{"formula": "melt-quenched amorphous InGaZnO4 (quench rate 3 K/ps)", "case": "O atom (bonded to 1 In, 1 Ga and 2 Zn; 3.11 Å from the defect) at interstitial H (charge +1; as a hydroxyl; nearest metals In at 2.6 Å, Zn at 2.6 Å, In at 2.6 Å, Ga at 2.7 Å and Zn at 2.9 Å)", "xc": "r²SCAN", "remark": "such values missed their lab check; a learned potential made the glass; includes a lasting rearrangement of the glass", "electric quadrupole coupling constant C_Q of the O-17 nucleus [MHz]": 2.08, "quadrupolar asymmetry": 0.19}